Computed values

Cu3Pt in Pmm2, -3% uniaxial strain along [010] | GGA-PBEsol | R(589 nm): 65.65 % | refractive index at 589 nm: 2.189 | 589 nm extinction coefficient: 3.914 | refractive index at 193 nm: 1.275 | 193 nm extinction coefficient: 1.692
ordered AlP0.5As0.5 in Pmn21, -1.2% uniaxial strain along [010] | MACE-MPA-0 (machine-learned potential) | strain-induced change in total energy: 1.033 meV/atom | uniaxial stress (tension positive): -1.230 GPa
FeMoV6 in Pm-3 | MACE-MPA-0 (machine-learned potential) | E_f: -0.04 eV per atom
Cu4CoNb in F-43m, on the lattice of NbIrCu4 | GGA-PBEsol | maximum atom-resolved spin moment: 0.380 Bohr magnetons | VRH Poisson's ratio: 0.321 | longitudinal acoustic velocity (polycrystalline average): 5.331 km/s | vt (polycrystal): 2.736 km/s | Debye temperature from elastic wave velocities: 393.4 K | near-EF spin polarization: 10.91 %
Sc4ZrN5 in I4/m, -1% biaxial strain in the (100) plane | GGA-PBEsol | DOS within ~0.2 eV of EF: 0.139 states/eV per atom | strain-induced change in total energy: 3.785 meV/atom | mean in-plane normal stress in the tension-positive convention: -5.482 GPa
Te3As4 in R-3m, +2.4% biaxial strain in the (0001) plane | r²SCAN+D4 (remark: doubtful: the average over energy may be far from the value at the Fermi level itself, and can even change the other way) | DOS within ~0.2 eV of EF: 0.087 states/eV per atom
Cs2RuCl5Br in I4mm | PET-OMat-S (machine-learned potential) | atomic volume: 33.3 Å³/atom
SrB2MnO6 in R-3, spins parallel | vdW-DF2 | net magnetization: 0.30 Bohr magnetons per atom
LiICl2 in P63/mmc, at 2 GPa | GGA-PBEsol | directionally averaged hole effective mass (harmonic mean): 0.730 m_e | median optical transition energy: 5.601 eV
dizirconium silicide (Zr2Si) in I4/mcm, +1.5% uniaxial strain along [001], other dimensions held | r²SCAN | DOS within ~0.2 eV of EF: 0.503 states/eV per atom | strain-induced change in total energy: 3.370 meV/atom | uniaxial stress (tension positive): 3.619 GPa
HfMnRhGe in F-43m | BEEF-vdW | atomic volume: 14.8 Å³/atom
SnNiLa2O6 in P4/mmm, at 6 GPa | HSEsol | theoretical electronic band gap: 1.55 eV
GaIn4Mg4 in Cm | r²SCAN | DOS within ~0.2 eV of EF: 0.384 states/eV per atom
C2Cl4N3As in Cmcm, on the lattice of C2Cl4N3P | HSE06+D3(BJ) | theoretical electronic band gap: 4.20 eV
Co2RuTa in I4/mmm, -0.8% biaxial strain in the (001) plane | r²SCAN | strain component in the direction normal to (001): 0.735 %
ZrCaSiGeO7 in P1 | TPSS | theoretical lowest direct bandgap: 4.890 eV